Computed values

* AgPS3 [C2/m], (110) surface plane, d_slab = 22.6 Å: PBE ionization energy 5.7 eV
* InGaN2 [I-42d], (110) surface plane, d_slab = 3.4 Å: PBE0@PBE ionization energy 6.7 eV
* FeSbS [P21/c], (010) surface, 11.7 Å film: LDA (remark: doubtful) ionization energy 4.8 eV
* Li2CuO2 (lithium cuprate) [Immm], (010) surface plane, d_slab = 3.7 Å: r2SCAN ionization energy 3.5 eV
* zinc-blende AlP [F-43m], (110) surface, 7.8 Å film: PBE+D3(BJ) ionization energy 5.6 eV
* Cd3S2Se [Imm2], (010) surface, 18.8 Å film: HSE06@PBE ionization energy 6.4 eV
* In5GaSe6 [Cm], sheet, 1 layer: HSE06@PBE (remark: doubtful) ionization energy 6.3 eV
* ε-indium monoselenide [P-6m2], 2D form, 1 monolayer: HSE06@PBE ionization energy 6.4 eV
* CuPt-ordered Ga2AsSb [R3m], (11-20) surface plane, d_slab = 8.3 Å: r2SCAN ionization energy 4.9 eV
* Bi4S3Te3 [Cm], (010) surface plane, d_slab = 6.3 Å: LDA (remark: doubtful: the cell's symmetry or starting geometry may have kept it from a lower structure) ionization energy 4.9 eV
* In3PAs2 [Imm2], (100) surface plane, d_slab = 6.4 Å: PBEsol ionization energy 5.0 eV
* Pb2SnS2Se [P3m1], (11-20) surface plane, d_slab = 4.3 Å: HSE06@PBE ionization energy 5.1 eV
* Ga2AlPAs2 [Imm2], (010) surface plane, d_slab = 17.8 Å: HSE06@PBE ionization energy 5.5 eV
* MgZn4S5 [R3m], (11-20) surface, 7.6 Å film: PBEsol+D3(BJ) ionization energy 6.1 eV
* γ-triphosphorus pentanitride, (100) surface plane, d_slab = 5.2 Å: r2SCAN ionization energy 5.8 eV
* orthorhombic strontium zirconium oxide [Pnma], (001) surface plane, d_slab = 11.5 Å: PBEsol ionization energy 5.8 eV